Computed values

[DFT-r2SCAN] Pt5Cu7 (Cmmm), fixed Ni5Cu7 cell: Debye characteristic temperature from elastic data = 365.7 K
[PET-OMAD-S (machine-learned potential)] In3Ga3P2As4 (P3m1), under biaxial strain of +0.8% in the (11-20) plane: strain energy = 1.204 meV/atom, mean in-plane normal stress in the tension-positive convention = 0.963 GPa